Calculated properties

r2SCAN+U run on Sr₃Ta₂VO₉ in P3̄m1 finished: number of 5d electrons per tantalum atom in filled states = 2.5, occupied Ta 5d band centre relative to the VBM = -6.75 eV, number of 3d electrons per vanadium atom in filled states = 3.4, occupied V 3d band centre relative to the VBM = -1.80 eV, number of 2p electrons per oxygen atom in filled states = 5.1, occupied O 2p band centre relative to the VBM = -5.37 eV
r²SCAN run on RhAu₄ in I4/m finished: Bader volume averaged over Rh sites = 15.2 Å³, Bader volume averaged over Au sites = 17.1 Å³
r²SCAN run on Pd5In2Sn in I4/mmm finished: number of 4d electrons per palladium atom in filled states = 9.4, palladium 4d band centre (filled states only, Fermi level at zero) = -3.03 eV, number of 5s electrons per indium atom in filled states = 1.0, indium 5s band centre (filled states only, Fermi level at zero) = -6.75 eV, number of 5p electrons per indium atom in filled states = 2.1, indium 5p band centre (filled states only, Fermi level at zero) = -3.96 eV
r²SCAN run on BaNb₂F₁₂ in P1 finished: closest Nb–F contact distance = 1.85 Å, closest Ba–F contact distance = 2.67 Å
r²SCAN run on Ba2SmRuO6 in Fm-3m (remark: 4f levels left out) finished: distance to the convex hull = 0.0 meV per atom, theoretical density = 6.84 g/cm^3, total moment (4f moments not included) = 0.00 μB per formula unit
r2SCAN + SOC run on Y₃RhO₆ in R3̄ finished: electronic band gap at the r2SCAN+SOC level = 2.26 eV
r²SCAN run on Nb3AlC in Cmcm finished: calculated Eg = 0.00 eV
r²SCAN run on CuZnSe₂ in Pmn2₁ finished: ωp = 3.15 eV, √⟨v_F²⟩ = 3.50 ×10⁵ m/s, ρλ = 19.4 ×10⁻¹⁶ Ω m², lowest Drude plasma frequency = 2.73 eV, largest principal plasma frequency = 3.73 eV, figure of merit ρλ along the optimal transport axis = 14.3 ×10⁻¹⁶ Ω m²
r2SCAN+U+rVV10 run on NaNi4(CO3)3(OH)3·3H2O in P63 finished: Vzz(Na) = -0.47 ×10²¹ V/m², EFG asymmetry (Na) = 0.00, magnitude of CQ(Na) = 1.19 MHz, frequency of the uppermost Na NQR line = 0.596 MHz, Vzz(C) = 2.79 ×10²¹ V/m², EFG asymmetry (C) = 0.18
r²SCAN run on BaPdSn₃ in I4mm finished: bare intraband plasma frequency ħω_p = 4.62 eV, lowest bare plasma energy over all polarisations = 3.81 eV, lowest bulk plasmon energy = 11.69 eV, αs (opaque sample) = 41 %, visible light transmittance of a 10 nm film = 22 %, spectral width of the indefinite-permittivity range = 0.00 eV
r²SCAN run on Y₂GaS in Cmcm finished: calculated Eg = 0.00 eV
r²SCAN run on LiAc(SO₄)₂ in P3̄m1 finished: calculated direct gap Eg^dir = 6.29 eV, calculated Eg^SOC = 6.31 eV
r²SCAN run on La2PtAu3 in Pmm2 finished: Bader volume averaged over La sites = 21.3 Å³, Bader volume averaged over Pt sites = 25.2 Å³, Bader volume averaged over Au sites = 25.7 Å³
r²SCAN run on Ba₂Ir₄Sn₃Sb in P4̄m2 finished: spectral width of the indefinite-permittivity range = 0.00 eV, ⟨ε2^inter⟩ (800–2500 nm) = 38
r²SCAN run on BaSr₂V₂O₈ in R3̄m finished: energy spacing of the two uppermost valence bands = 0.00 eV
r²SCAN run on MnCo₂ in I4/mmm finished: DOS(EF) = 0.34 per eV per atom
r²SCAN run on FeZn5 in Cm finished: ωp = 6.06 eV, √⟨v_F²⟩ = 7.03 ×10⁵ m/s, ρλ = 12.7 ×10⁻¹⁶ Ω m², lowest Drude plasma frequency = 5.79 eV, largest principal plasma frequency = 6.31 eV, figure of merit ρλ along the optimal transport axis = 10.9 ×10⁻¹⁶ Ω m²
r2SCAN+rVV10 shifted to the HSE06 gap run on Ba₂OIF in Cmme finished: long-wavelength index of refraction = 1.86, high-frequency dielectric constant ε∞ = 3.47, refractive index at a wavelength of 589 nm = 1.90, long-wavelength refractive-index anisotropy = 0.047, Δn at 589 nm = 0.053, Abbe number = 30
r²SCAN run on MgPdAg₁₄ in Amm2 finished: number of 4d electrons per palladium atom in filled states = 9.6, palladium 4d band centre (filled states only, Fermi level at zero) = -2.36 eV, number of 4d electrons per silver atom in filled states = 9.9, silver 4d band centre (filled states only, Fermi level at zero) = -4.77 eV
r2SCAN+U run on Ti2O3 in Cm finished: ΔE to next VB (same spin) = 0.07 eV
r²SCAN run on Sr₃Al₂Sn₄ in C2/m (remark: metallic, and in good metals electrons carry most of the heat) finished: K/G = 1.69, compressional wave velocity = 3.87 km s⁻¹, shear-wave speed cs = 2.23 km s⁻¹, Debye-averaged speed of sound = 2.47 km s⁻¹, ΘD = 238 K, lower limit of lattice thermal conductivity = 0.48 W m-1 K-1
r²SCAN run on Ta₄Mo₃ in C2/m finished: product of resistivity and electron mean free path along the least favourable axis = 13.1 ×10⁻¹⁶ Ω m²
r²SCAN run on SrGaAl in P6̄m2 finished: orbital-resolved DOS at EF for Sr 4d (eV⁻¹ per Sr atom) = 0.41, orbital-resolved DOS at EF for Ga 4s (eV⁻¹ per Ga atom) = 0.006, orbital-resolved DOS at EF for Ga 4p (eV⁻¹ per Ga atom) = 0.44, orbital-resolved DOS at EF for Al 3p (eV⁻¹ per Al atom) = 0.38
r²SCAN run on FeRu₆Al₅ in Cmmm finished: ωp = 3.83 eV, √⟨v_F²⟩ = 3.40 ×10⁵ m/s, ρλ = 12.8 ×10⁻¹⁶ Ω m², lowest Drude plasma frequency = 3.51 eV, largest principal plasma frequency = 4.36 eV, figure of merit ρλ along the optimal transport axis = 9.90 ×10⁻¹⁶ Ω m²
r2SCAN+rVV10 run on Cs₃PSe₄ in Pnma finished: number of 5p electrons per cesium atom in filled states = 6.0, occupied Cs 5p band centre relative to the VBM = -7.89 eV, number of 3p electrons per phosphorus atom in filled states = 2.9, number of 4p electrons per selenium atom in filled states = 4.8, occupied Se 4p band centre relative to the VBM = -1.36 eV
r²SCAN run on TlPaTeO6 in P-31c finished: number of 2p electrons per oxygen atom in filled states = 4.8, occupied O 2p band centre relative to the VBM = -2.54 eV
r²SCAN run on ZnCr2Se2S2 in F-43m finished: G = 40.9 GPa, modulus of elasticity in tension = 106 GPa, Poisson's ratio = 0.29, theoretical density = 4.82 g/cm^3, inverse volume compressibility = 85.0 GPa, elastic anisotropy index Aᵁ = 0.18
r2SCAN+rVV10 run on C₁₆H₁₃N₃O₅ in P2₁ finished: formation enthalpy = -0.04 eV per atom
r2SCAN+U run on ilmenite-type manganese metastannate in R3̄ finished: Bader volume averaged over Mn sites = 10.4 Å³, Bader volume averaged over Sn sites = 10.2 Å³, Bader volume averaged over O sites = 13.3 Å³
r2SCAN+rVV10 run on IrHCl₆ in C2/m finished: mean atoms-in-molecules (AIM) charge on Ir = 1.35 e, mean atoms-in-molecules (AIM) charge on H = 0.42 e, mean atoms-in-molecules (AIM) charge on Cl = -0.30 e
r2SCAN+rVV10 run on C₁₇H₁₃ClCuN₄O₄ in P1̄ finished: Vzz(Cu) = -14.4 ×10²¹ V/m², EFG asymmetry (Cu) = 0.14, magnitude of CQ(Cu) = 76.4 MHz, frequency of the uppermost Cu NQR line = 38.3 MHz, Vzz(Cl) = 4.51 ×10²¹ V/m², EFG asymmetry (Cl) = 0.67
r²SCAN run on Sr₂PtAu₃In₄ in P4̄m2 finished: Fermi-level DOS including spin-orbit effects = 0.45 per eV per atom